DFT results

Calculations on the complex formed by Ga at the La position and the La vacancy in A-type La₂O₃ (ground-state configuration along the migration path) with DFT-HSE06 (remark: a rival form or path lies close; not checked against measurements) yield a relaxation volume (charge -3, Fermi level at the valence band top) of 1.5 Å³ and a relaxation volume (charge -3, Fermi level at the conduction band bottom) of -1.0 Å³.
Calculations on the Si-Si bond-breaking attack of H₂F₃⁻(aq) on the SiH(SiH₃)₂-SiH₃ cluster model of silicon (with 3 extra explicit water molecules and 1 M etchant, via an associative route) with LC-ωPBE-D3(BJ)/SMD//B3LYP-D4 (remark: this method missed its lab check) yield a Gibbs energy of the reactant complex relative to the separated reactants (25 °C) of 31.7 kJ/mol, a Gibbs energy of the first transition state relative to the separated reactants (Si-F forms and 3 H transfers, 25 °C) of 84.8 kJ/mol, a Gibbs energy of the intermediate relative to the separated reactants (adduct, 25 °C) of 79.4 kJ/mol, a Gibbs energy of the second transition state relative to the separated reactants (Si-Si breaks and 2 H transfers, 25 °C) of 128.8 kJ/mol and a Gibbs energy of the product complex relative to the separated reactants (25 °C) of -26.6 kJ/mol.
With transition-state theory with Eckart tunneling on ωB97M-V//ωB97X-D3(BJ), we obtain for the gas-phase formation of MoO₂BrI and SiH₂BrI from MoO₂Br₂ and SiH₂I₂ via ligand exchange (remark: not checked against measurements) a log10 of the rate constant in cm³ molecule⁻¹ s⁻¹ (100 °C, high-pressure limit) of -29.5, a log10 of the rate constant in cm³ molecule⁻¹ s⁻¹ (200 °C, high-pressure limit) of -26.6, a log10 of the rate constant in cm³ molecule⁻¹ s⁻¹ (300 °C, high-pressure limit) of -24.6 and a log10 of the rate constant in cm³ molecule⁻¹ s⁻¹ (400 °C, high-pressure limit) of -23.2.
Calculations on the gas-phase conversion of CuCl to Cu(SiH₃) via silylation by Si₂H₆ with release of SiH₃Cl with r2SCAN-D4//ωB97X-D3(BJ) (remark: not checked against measurements; the saddle lies below the separated products) yield an activation enthalpy at 298 K (from separated reactants, singlet path) of -71.3 kJ/mol.
With rev-vdW-DF2, we obtain for single Ni atom on freestanding 1H-phase TaS₂ monolayer with two S vacancies on opposite faces at nearest sites (adatom at its adsorption site, supercell with 46 sheet atoms) a work function (on the atom's side) of 5.87 eV.
Calculations on a Ga atom (with a share of the trapped electrons; neighbours O at 1.86, 1.87 and 1.90 Å; nearest metal Ga at 2.37 Å; 4.18 Å from the defect) at interstitial H (charge -1; as a hydroxyl; nearest metals Ga at 2.3 Å, Ga at 2.6 Å, In at 2.9 Å, Ga at 2.9 Å and Zn at 3.0 Å) in a-InGaZnO₄ (cooling rate 270 K/ps) with DFT-r2SCAN (remark: not checked against measurements; a learned potential made the glass; metals trap two of the electrons, and in HSE06 such forms are almost never as stable as charge +1; includes a lasting rearrangement of the glass; without the cell's charged background, about 0.2 eV higher per unit of positive charge; with the core hole its sign may differ) yield an initial-state Ga 1s binding-energy shift (relative to its element's mean in the defect-free film) of -0.05 eV and an initial-state Ga 1s binding-energy shift (relative to the same atom without the defect) of -0.35 eV.
Calculations on Cr at the Y position in Al₃YN₄ [Cm] (alloy with ordered site occupancies) with DFT-r2SCAN yield a distance from the Cr atom to its nearest neighbour, N (charge -1) of 2.04 Å and a displacement of the Cr atom from the lattice site (charge -1) of 0.10 Å.
With PBE0-D3(BJ)//ωB97X-D3(BJ), we obtain for gaseous SiMe2(NH2)2 (name: diaminodimethylsilane) (remark: not checked against measurements) a vertical ionization energy of 8.81 eV and an adiabatic ionization energy of 8.21 eV.
Calculations on a 5-atom Ni cluster on W(110) (lowest flat-lying form) with r2SCAN+rVV10 yield a shortest Ni-Ni distance within the cluster of 2.56 Å, a shortest distance to a surface W atom of 2.37 Å, a net Bader charge on the cluster of -1.88 e, a net Hirshfeld spin moment on the cluster of 0.0 μB and an adhesion energy against the free cluster frozen in this shape (positive if bound) of 18.55 eV.
Calculations on a Zn atom (bonded to 4 O at 1.93 to 2.05 Å) (the lower in coupling of 2 such) in amorphous GaZnO_x (Ga/Zn = 1/5) (pristine, quenched model 2) with LAK on r2SCAN geometries (remark: such values missed their lab check; a learned potential made the glass) yield a quadrupole coupling C_Q of ⁶⁷Zn of 20.3 MHz.
Calculations on polar orthorhombic HfO₂ (space group 29) with cation-site Sr at 3.12% and compensating O vacancies on 1.56% of the O sublattice ((001) epitaxial film, biaxial strain of -2%, alloy modelled by one Hf₃₁SrO₆₃ SQS, spatially uniform switching via a tetragonal structure) with r2SCAN+rVV10 (remark: not checked against measurements; the tetragonal structure is distorted) yield a switching barrier of 80.1 meV per formula unit, an energy of the reversed state relative to the start, with the dopants left in place of 38.5 meV per formula unit and a spontaneous polarization (half the charge switched along c) of 55.0 μC/cm².
Calculations on an O atom (bonded to 3 In and 1 Zn; 2.97 Å from the defect) at an O vacancy (charge +2; the missing O was bonded to 3 In and 2 Zn; nearest metals Zn at 2.2 Å, In at 2.4 Å, In at 2.4 Å, Zn at 2.4 Å and In at 2.6 Å) in amorphous InZnO_x (In/Zn = 1/2) with DFT-r2SCAN (remark: such values missed their lab check; a learned potential made the glass) yield a quadrupole coupling C_Q of ¹⁷O of 1.46 MHz and a field-gradient asymmetry η of 0.34.
Calculations on gaseous FeI3 (name: iron triiodide) with ωB97M-V//ωB97X-D3(BJ) yield a Fe 3d share of the extra electron's orbital in the relaxed anion of 93 %, a Fe 4s share of the extra electron's orbital in the relaxed anion of 6 % and a root-mean-square radius of the extra electron's orbital in the relaxed anion of 0.9 Å.
Calculations on the reaction CH2CHCHCH2* → CH2CHCHCH* + H* on Rh(111) with r2SCAN+rVV10//rev-vdW-DF2 (remark: the same calculation in rev-vdW-DF2 missed its lab check; the slab's lower magnetic state isn't used) yield an activation barrier from the adsorbed reactant of 0.50 eV and an energy of the transition state relative to the gas-phase reactant of -2.22 eV.
With DD-PBE0 + transition-state theory with r2SCAN prefactors, we obtain for interstitial H in amorphous In-Ga-Zn-O with an In:Ga:Zn atomic ratio of 10:1:1 (structure 4, 177 atoms per cell) (remark: a learned potential made the glass; the activation energy is too high, to judge by measurements) an activation energy of the defect's diffusivity (charge +1, 100 to 400 °C) of 1.43 eV and a log10 of the diffusivity's Arrhenius prefactor in cm²/s (charge +1, 100 to 400 °C) of -2.2.
Calculations on the reaction O-H* + AlHMe2 → O-AlHMe* + CH4 (AlHMe2 = hydridodimethylaluminium) on methylated amorphous SiO₂ as a model for SiOCH, with 2.8 Si–CH₃ nm⁻² and 1.4 OH nm⁻² (cell footprint 1.45 nm²) with r2SCAN+rVV10 (remark: one patch of a glass that a learned potential made; the slab may have a lower form) yield a length of the new Al-O bond in the product of 1.70 Å.
Calculations on N on O's site next to Si on Hf's site in monoclinic HfO2 [P21/c] (in its lowest form at each charge) with DD-r2SCAN (remark: not checked against measurements) yield a lowest principal value of the elastic dipole (positive if it expands the crystal) (charge +3, Fermi level at the valence band top) of -9.9 eV, a middle principal value of the elastic dipole (positive if it expands the crystal) (charge +3, Fermi level at the valence band top) of -0.4 eV and a highest principal value of the elastic dipole (positive if it expands the crystal) (charge +3, Fermi level at the valence band top) of 1.4 eV.
With optB88-vdW//rev-vdW-DF2, we obtain for the reaction MoF3* → MoF2* + F* on Si-terminated hexagonal MoSi2(10-11) (remark: the same calculation in rev-vdW-DF2 missed its lab check; the surface itself rearranges; a bond is so stretched that an adsorbate may be little more than its pieces; the saddle has no imaginary mode on a rigid slab; the barrier may be too low, as DFT didn't follow the whole path; the barrier may be far too high, as the path may not begin at the reactant's lowest pose; the path may not begin at the reactant's pose) an activation barrier from the adsorbed reactant of 0.85 eV.
Calculations on TiO₂ (structure type α-PbO₂) with Hf-for-Ti substitution at a level of 1 Hf per 16 f.u. (relaxed to zero stress) with DFT (LDA) (remark: the same calculation in r2SCAN+rVV10 missed its lab check; these methods wrongly put other TiO2 phases below rutile; the α-PbO2-type cell's phonons weren't tested) yield an energy relative to the rutile phase of -35.8 meV per formula unit.
With DFT-r2SCAN, we obtain for an O atom (bonded to 2 In and 2 Zn; 2.98 Å from the defect) at interstitial H (charge -1; as a hydroxyl; nearest metals Ga at 2.3 Å, In at 2.7 Å, In at 2.7 Å, Zn at 3.1 Å and In at 3.2 Å) in amorphous InGaZnO_x (In/Ga/Zn molar ratio 3/1/2) (remark: not checked against measurements; a learned potential made the glass; metals trap two of the electrons, and in HSE06 such forms are almost never as stable as charge +1; includes a lasting rearrangement of the glass; without the cell's charged background, about 0.2 eV higher per unit of positive charge; with the core hole its sign may differ) an initial-state O 1s binding-energy shift (relative to its element's mean in the defect-free film) of -0.14 eV and an initial-state O 1s binding-energy shift (relative to the same atom without the defect) of -0.10 eV.
Calculations on the gas-phase reaction SnMe3(NHtBu) → SnMe3(NH2) + Me2C=CH2 with ωB97M(2)//PBE0-D3(BJ) (remark: not checked against measurements) yield an activation enthalpy at 298 K (one step) of 268.7 kJ/mol.
Calculations on the gas-phase dissociative ionization e⁻ + Al(nPr)Cl2 → AlCl2⁺ + nPr + 2 e⁻ with r2SCAN-D4//ωB97X-D3(BJ) (remark: not checked against measurements) yield a thermochemical threshold energy at 0 K of 11.03 eV.
With ωB97M-V/SMD//B3LYP-D4 with no outer waters, we obtain for the aqueous equilibrium [MoO3(OH)]⁻ + C3H4O4 ⇌ [MoO2(C3H2O4)(OH)(H2O)]⁻ (ligand, in any protonation state: malonate) (remark: not checked against measurements, and ωB97M-V/SMD's mean absolute error on binding constants is 8.1 log units) a log10 of the equilibrium constant at 25 °C of 1.0 and a standard Gibbs energy of reaction at 25 °C of -5.6 kJ/mol.
With r2SCAN+rVV10 + harmonic transition-state theory on rescaled rev-vdW-DF2 geometries and vibrations, we obtain for inward diffusion of S at the Ir(111) surface (1.7 S atoms/nm², from its most stable site on the surface to that up to 2.15 Å deep) (remark: not checked against measurements) a log10 of the rate constant in s⁻¹ (200 °C) of -34.0, a log10 of the rate constant in s⁻¹ (300 °C) of -25.8 and a log10 of the rate constant in s⁻¹ (400 °C) of -20.1.
Calculations on the reaction HfCl4 → HfCl3* + Cl* at a full inhibitor layer of N,N-dimethylaniline (bound by PhNMe2 → C8H10N* + ½ H2; 1.9 per nm²) on Ru(0001) (clean surface) (cell footprint 1.57 nm²) with optB88-vdW//r2SCAN+rVV10 (remark: not checked against measurements; the inhibitors move aside, over an unknown barrier; the top may be a constrained point on the way into the layer) yield a transition-state energy (relative to the separated reactants) of 0.62 eV and a shift of the transition-state energy by the inhibitor (inhibited less uninhibited surface, each at its best site) of 2.86 eV.
With rev-vdW-DF2//r2SCAN+rVV10, we obtain for the reaction MoCl5 → MoCl4* + Cl* (dissociative adsorption) on clean alpha-Al₂O₃ (0001) (cell cross-section 1.37 nm² parallel to the surface) (remark: r2SCAN+rVV10 missed its lab check on barriers; a lower path may exist; the saddle covers only part of the step) an activation barrier (from the start of the path) of 0.16 eV and a transition-state energy (relative to the separated reactants) of -2.69 eV.
With RPBE ΔSCF on r2SCAN+rVV10 geometries, we obtain for an O atom (bonded to C, and to Mo of the surface; accepting an H bond from O) of intact adsorbed acetylacetone (enol) on bare Mo(110) slab (areal coverage of 0.89 per square nanometer) (remark: not checked against measurements) a core-level O 1s binding-energy shift (relative to O bonded to C in gaseous Hacac, after adding the adsorbate-free surface's work function) of -1.51 eV.
Calculations on the reaction Si-H + HCl → Si-Cl + H2 of one molecule with one Si-H bond in amorphous Si₄₀C₄₄H₆₀ (SiC:H, [H] = 42 at.%) (cleavage of one typical 1.51 Å bond between the attacked Si (bonded to 1 H, 3 C) and H (bonded to 1 Si)) with r2SCAN on r2SCAN+rVV10 geometries (remark: the same calculation in r2SCAN+rVV10 missed its lab check on reaction energies; the glass is a bond-switching model) yield a reaction energy (from the free gas and the empty glass, with the by-product removed to the gas, negative if favourable) of -0.02 eV.
With r2SCAN+rVV10, we obtain for the reaction O-H* + HfCpCl3 → O-Hf(C5H5)Cl2* + HCl (HfCpCl3 = trichloro(cyclopentadienyl)hafnium) on OH-terminated amorphous Ta₂O₅ (4.7 OH nm⁻²) (cell footprint 1.27 nm²) (remark: this method missed its lab check on barriers; includes a surface proton's move; one patch of a glass that a learned potential made; other bonds change too; the slab has a lower form) an activation barrier (from the adsorbed state) of 1.01 eV.
Calculations on the aqueous cleavage of the Sn-O bond of Sn(OH)3-OGa(OH)2(H2O) (a cluster model of an oxide of In, Ga, Zn or Sn, such as IGZO or ITO) by H2O2 (keeping its O-O bond) (3 extra explicit H2O, [etchant] = 1 M, incoming ligand coordinates to the metal first) with B3LYP-D4/C-PCM (remark: this method missed its lab check; the metal has fewer neighbors than in many solids, so may react far more easily than its film; the metal may hold too few waters; ωB97M-V's barriers on metals are below measured ones; forms with a further bridge, which can be much lower, were left out) yield a Gibbs energy rise at 25 °C (between the two points that set ωB97M-V's barrier) of 41.5 kJ/mol.
Calculations on the reaction Zn(C2H5)(dmap)* → Zn(C2H5)* + dmap* on Cu(111) (dmap: 1-dimethylamino-2-propoxide) with harmonic transition-state theory on RPBE//rev-vdW-DF2 (remark: DFT didn't follow the whole path) yield a log10 of the backward rate constant in s⁻¹ (300 °C, per site at unit coverages) of 9.1 and a log10 of the reaction probability per collision from the gas (300 °C) of -9.9.
With r2SCAN+rVV10, we obtain for Al:HfO₂ in the antipolar Pbca phase, 6.25 cation% Al, with compensating V_O on 1.56% of O sites (Hf₃₀Al₂O₆₃ SQS supercell, one configuration, matched to the polar phase's (001) plane at 0% biaxial strain, own lowest-energy orientation) (remark: not checked against measurements) a calculated band gap (counting any defect levels) of 4.2 eV.